Computed values

Rb2Au2HfTe4 (C2/m) by HSE06 (remark: doubtful: it includes the strain energy of another functional's geometry) → ΔHf -0.8 eV/atom